{"compound": "Hf₀.₅Zr₀.₅O₂ (polar orthorhombic, No. 29) doped with Y and W on 6.25% and 3.12% of the cation sites respectively", "system": "stress-free, one quasi-random Zr15Hf14Y2WO64 cell", "method": "r2SCAN+rVV10", "effective coordination number of W": 6.2, "mean bond length of W [Å]": 1.967, "effective coordination number of O": 3.3, "mean bond length of O [Å]": 2.132}
{"compound": "(Zn,W)-codoped Hf₀.₅Zr₀.₅O₂ in the non-polar Pbcn phase, with Zn on 3.12% and W on 3.12% of cation sites", "system": "stress-free, one quasi-random Hf15Zr15ZnWO64 cell", "method": "r2SCAN+rVV10", "effective coordination number of W": 5.7, "mean bond length of W [Å]": 1.912, "effective coordination number of O": 2.8, "mean bond length of O [Å]": 2.075}